{"formula": "a-SiO2 functionalized with OH at 4.1 groups/nm²", "case": "C atom (in a molecule with no bond to the surface; bonded to 2 C and F; one of 2 alike) of intact adsorbed hexafluorobutadiene, coverage = 0.69/nm2", "xc": "PBEsol ΔSCF on r2SCAN+rVV10 geometries", "remark": "not checked against measurements; one small patch, and a learned potential made the glass; the surface is metastable, as it has a lower form", "core-level C 1s binding-energy shift (relative to C bonded to 2 C and F in gaseous C4F6) [eV]": -0.81}